At the r2SCAN meta-GGA level, IrCu3 (space group C2/m) shows a minimum first-shell coordination distance d_min of Cu of 2.561 angstrom and a maximum first-shell bond length around copper of 2.629 angstrom.